Simulation summary

| Crystal | Space group | Case | Method | Result |
|---|---|---|---|---|
| LaB$_{5}$C | P4mm | neutral V$_\text{La}$, 56-atom supercell, referenced to the pure elements | PBE | E$_{f}$ 1.67 eV |
| MnP-type nickel monosilicide(001) surface | - | film 8.4 angstroms in thickness | PBE | mean nearest-neighbor separation 2.277 Å; geometric slab thickness excluding atomic radii 6.944 Å; shortest interatomic contact 2.243 Å |